Simulation summary

Compound	Space group	Method	Remark	Theoretical band-gap energy [eV]
Co3AlO6	R3	HSE06	-	3.84
Rb3KBa4Ti4Nb4O24	Cm	HSE06	-	3.83
PdSr<sub>2</sub>O<sub>3</sub>	Immm, No. 71	HSE06	-	2.04
hafnium selenite (Hf(SeO<sub>3</sub>)<sub>2</sub>)	R-3, No. 148	DD-RSH-CAM with spin-orbit coupling	-	7.11
RuMg<sub>2</sub>B<sub>6</sub>	Pbam, No. 55	r²SCAN+rVV10	-	0.00
SnAs	C2/m	HSE06	-	0.61
CuNi6O12	C2/m	r2SCAN	-	0.00
double perovskite strontium aluminum tantalate	-	HSE06	-	5.28
ordered Hf<sub>0.75</sub>Zr<sub>0.25</sub>Ta<sub>2</sub>Sb<sub>0.75</sub>As<sub>0.25</sub>	Pmm2, No. 25	r2SCAN	-	0.00
AuLuGe	F-43m, No. 216	HSE06	without spin-orbit coupling	0.27
Ag2InAlTe4	I-4	HSE06	-	1.47
Bi<sub>12</sub>PbO<sub>20</sub> sillenite	-	HSE06	-	3.26
BaPtH₃	I4/mmm	r²SCAN+rVV10	-	0.53
InCdSrSbO<sub>6</sub>	R3, No. 146	HSE06	-	3.09
Ni5Ge3	P-62m	r2SCAN	-	0.00
InTl<sub>3</sub>Sb<sub>2</sub>Te<sub>2</sub>Se<sub>4</sub>	C2/m, No. 12	HSE06	-	0.91
NbHfBaKO<sub>6</sub>	F-43m, No. 216	DD-r²SCANH with spin-orbit coupling	-	4.58
Cs3(P2O2F10)(PF6)	P-1	HSE06	-	6.62
PtLi<sub>2</sub>H<sub>2</sub>	I4/mmm, No. 139	r2SCAN	-	0.00
Ga<sub>2</sub>GeTe	I-42d, No. 122	r2SCAN	-	0.67
Hf<sub>2</sub>ScNi<sub>3</sub>CsTe<sub>6</sub>	P31m, No. 157	HSE06	-	1.10
brownmillerite-type dicalcium aluminate	-	an optimally tuned hybrid	-	6.66
Zr<sub>2</sub>Sc<sub>2</sub>YN<sub>5</sub>	R3m, No. 160	r2SCAN	-	0.00
Zr<sub>7</sub>Sc<sub>20</sub>N<sub>26</sub>	R-3m, No. 166	r2SCAN	-	0.00